Formula & Space group & Case & Method & Remark & Result \\
\hline
HfO2(001) (monoclinic, clean surface) & - & C atom (bonded to 3 H and Al; one of 2 alike) of intact adsorbed AlMe2Cl, θ = 0.95 nm⁻² & r2SCAN on r2SCAN+rVV10 geometries & the surface is metastable, as it has a lower form; a bond of the surface opens & Bader charge on C in the ground state -0.75 e; net Bader charge of the core-ionized carbon atom, core-hole charge included -1.41 e; extra electrons in the adsorbate's Bader volumes with the core hole relative to the ground state (overestimate of charge transfer) 0.11; range (max − min) of C 1s shifts over like atoms in the initial-state approximation 0.12 eV \\
zincblende Si0.5Ge0.5 & - & cadmium dopant on a silicon site, an ordered alloy, charge 0, spin 1, about C3v symmetry, nucleus: Cd with 4 Ge at 2.50 to 2.60 Å, part of the defect, 2.6 Å from the atom with the most spin & HSE06 & the ground state is unsure; probably depends on the cell's size; the isotropic part lacks core polarization & isotropic hyperfine parameter a(¹¹¹Cd) 125 MHz; anisotropic ¹¹¹Cd hyperfine coupling constant b (A∥ = a + 2b) 29.6 MHz \\
cubic ordered Ga0.25Al0.75P & P-43m & silicon interstitial, alloy with an ordered atomic arrangement & HSE06 & - & r_min(Si–P), charge state q = +1 2.25 angstrom; r_min(Si–Ga), charge state q = 0 2.26 angstrom; r_min(Si–Ga), charge state q = -1 2.28 angstrom \\
MoSi2 & I4/mmm & Be migration by the interstitial mechanism & optB86b-vdW on r2SCAN geometries & not checked against measurements; may not be converged with the cell's size & transition-state solution energy of Be, highest saddle, vs. elemental bulk Be 4.76 eV \\
zincblende gallium(III) phosphide & - & oxygen dopant on a phosphorus site neighboring a nitrogen dopant on a phosphorus site, in the q = -1 charge state & r2SCAN & - & Bader charge of one P atom 4.6 Å from the defect center -0.77 e; average net Bader charge of 2 phosphorus atoms at a distance of 4.9 Å from the defect centre -0.81 e; Bader charge of one P atom 5.1 Å from the defect center -0.81 e; Bader charge of one Ga atom 5.2 Å from the defect center 0.79 e; Bader charge of one Ga atom 5.3 Å from the defect center 0.78 e; Bader charge of one P atom 5.6 Å from the defect center -0.80 e \\
gas-phase reaction e + MnI(CO)3 → Mn(CO)3 + I⁺ + 2e & - & - & CCSD(T)//ωB97X-D3(BJ) & not checked against measurements; some of this molecule's thresholds have a large triples correction; includes a large, rough spin-orbit shift; a ground state's spin is unsure; spin-contaminated & thermochemical reaction threshold ΔE(0 K) 13.55 eV \\
reaction Al(CH3)2Cl* → Al(CH3)Cl* + CH3* on Al-terminated θ-CuAl2(001) precovered with 2.2 Me-amd per nm² & - & 1.83 nm² cell, Me-amd: N,N'-dimethylacetamidinate & optB88-vdW//rev-vdW-DF2 & the same calculation in rev-vdW-DF2 missed its lab check on clean surfaces' barriers; the layer rearranges into a lower form than its reference; the layer has a lower arrangement that the search missed; the barrier may be too high, as the path starts above the reactants' lowest state; counts from the reactant's rearranged layer; the top may be too high, as its layer is in a higher form than the reactant's & energy barrier for the surface reaction from the adsorbed initial state 1.14 eV \\
an O vacancy near the interface of ZrO2/SiO2 on Si(001) & - & 2.7 Å into the amorphous SiO2 from interface 3, the second interface of SiO2 with ZrO2, at a site bonded to 1 Si + 1 Zr & HISS & one site in one model; shallow levels aren't counted; includes a wider rearrangement of the stack & ground-state charge state in the p-type limit (EF at the Si VBM) 2 e; stable charge state with the Fermi level at the conduction band minimum of Si 0.00 e \\
amorphous In-Ga-Zn oxide (In:Ga:Zn = 10:1:1) & - & O atom (bonded to 4 In at 2.11 to 2.35 Å), defect-free, quenched sample 6 & r2SCAN with semicore states & such values missed their lab check; a learned potential made the glass & ¹⁷O NMR quadrupolar coupling parameter C_Q 3.34 MHz \\
hydroxylated w-ZnO(0001) with a bridging OH coverage of 5.6 nm⁻² & - & N atom (in H3N2; bonded to H and N, and to 2 Zn of the surface) of the adsorbed product of the step OH* + N2H4 → NHNH2* + H2O, θ = 0.92 nm⁻² & r2SCAN ΔSCF on r2SCAN+rVV10 geometries & not checked against measurements; the slab has an unscreened polarization field; the product may have lower forms & N 1s XPS chemical shift referenced to the N atom bonded to N and 2 H in the free N2H4 molecule -3.85 eV; N 1s chemical shift in the initial-state approximation, referenced to nitrogen bonded to 2 H and one N in the free N2H4 molecule -1.05 eV; ΔBE_final-state(N 1s) vs. N bonded to 2 H and N in N2H4(g) -2.80 eV \\
aluminum trifluoride & - & F recoil, α-AlF3, CN 2 (Al), 176-atom box at 0 K, [0.7 0.3 -1 0.95] recoil 28° from the nearest neighbour bond, impact parameter 0.8 Å on the F atom 5.0 Å away along the path, one trajectory, PKA energy 42.8 eV & r2SCAN molecular dynamics & - & instantaneous KE of the primary recoil (t = 30.38 fs) 4.90 eV; instantaneous KE of the primary recoil (t = 45.27 fs) 1.86 eV; instantaneous KE of the primary recoil (t = 67.17 fs) 0.09 eV; instantaneous KE of the primary recoil (t = 103.35 fs) 0.56 eV; instantaneous KE of the primary recoil (t = 150.91 fs) 0.08 eV; instantaneous KE of the primary recoil (t = 227.29 fs) 0.26 eV \\
amorphous InGaZnO4 (cooled at 3 K/ps) & - & 12 O atoms (those within 4 Å of the defect) at interstitial H (charge -1; as H on metal; nearest metals Zn at 1.6 Å, Ga at 1.7 Å, Zn at 3.0 Å, Ga at 3.2 Å and In at 3.3 Å) & r2SCAN & not checked against measurements; a learned potential made the glass; usually not the lowest form at this charge; without the cell's charged background, about 0.2 eV higher per unit of positive charge & mean initial-state ΔEB(O 1s) relative to the same atoms with no defect -0.11 eV \\